First-principles data

InP (indium(III) phosphide) (No. 216), ordered alloy with nitrogen at a site fraction x = 1/8 on the phosphorus sublattice, neutral In8P7N cell of symmetry F-43m / RPBE / lattice constant a_avg expressed for the parent unit cell: 5.905 Å
RuAl(110) with a terrace Br coverage of 1.0 nm⁻², etch step *Ru + *Br → RuBr(g) (the Ru is an adatom, and takes Br from the terrace), 1.00 nm² cell / r²SCAN+rVV10 (remark: r2SCAN+rVV10's magnetism here may be an artefact) / ZPE correction to the activation energy: 0.00 eV
hydroxylated monoclinic ZrO2(-111), with 4.5 bridging OH per nm², O atom (in C11H19O2; bonded to C, and to Zr of the surface; accepting an H bond from O; one of 2 alike) of reacted 2,2,6,6-tetramethyl-3,5-heptanedione (enol) (split into C11H19O2 (on Zr) and H (on O)), coverage 0.56 per nm² / HSE06 ΔSCF on r²SCAN+rVV10 geometries (remark: not checked against measurements; other products may be lower) / core-level O 1s binding-energy shift (relative to O bonded to C in gaseous Hthd): -0.69 eV
α-aluminium oxide, C–Ga defect pair (C_O–Ga_Al), charge -1, spin 1/2, about C1 symmetry, nucleus: Al with 5 O at 1.87 to 2.08 Å and 1 C at 1.97 Å, 1.97 Å from the atom with the most spin / HSE06 (remark: the isotropic part lacks core polarization) / isotropic ²⁷Al HFCC: 79.5 MHz / axial part b of the aluminum-27 hyperfine interaction (A∥ = A_iso + 2b): 8.08 MHz
ZrN (zirconium mononitride) (No. 225), in biaxial tension in (110), equal strains in the plane, free along its normal / PBEsol / average biaxial true stress at 0.8% equibiaxial strain: 3.98 GPa / average biaxial true stress at 2% equibiaxial strain: 9.49 GPa / average biaxial true stress at 4% equibiaxial strain: 18.1 GPa / average biaxial true stress at 6% equibiaxial strain: 25.7 GPa / average biaxial true stress at 8% equibiaxial strain: 32.0 GPa
amorphous Ga2O3, O atom (of a hydroxyl; neighbours Ga at 1.88 Å (which has 4 O), Ga at 1.96 Å (6 O); H at 0.978 Å; 0.98 Å from the defect) at interstitial H (charge +1; as a hydroxyl; nearest metals Ga at 2.4 Å, Ga at 2.5 Å, Ga at 2.5 Å, Ga at 2.6 Å and Ga at 3.0 Å), 1 eV broadening, energy scale calibrated to ZnO's measured peak / r²SCAN with half a core hole (remark: such values missed their lab check; a learned potential made the glass) / O K-edge absorption onset at a cross section of 0.25 Mb: 534.61 eV / intensity-weighted mean energy of the O K-edge absorption (528–548 eV): 540.68 eV / O K-edge XAS peak position (1st of 3 peaks): 538.1 eV / hν at the 2nd of 3 O K-edge absorption maxima: 540.7 eV / O K-edge XAS peak energy E_peak (3rd of 3): 542.2 eV
O-transfer step from adsorbed CHCC(O)CHCHCC to the Rh(100) surface, CHCC(O)CHCHCC* → CHCCCHCHCC* + O* / rev-vdW-DF2 (remark: this method missed its lab check) / activation barrier relative to the adsorbed reactant: 1.20 eV
amorphous In-Ga-O with In:Ga = 1:2, Ga atom (bonded to 4 O; 3.07 Å from the defect) at interstitial H (charge +1; as a hydroxyl; nearest metals Ga at 2.4 Å, In at 2.8 Å, Ga at 2.8 Å, In at 3.0 Å and Ga at 3.1 Å) / LAK on r²SCAN geometries (remark: such values missed their lab check; a learned potential made the glass) / quadrupole interaction constant C_Q of the ⁷¹Ga nucleus: -11.3 MHz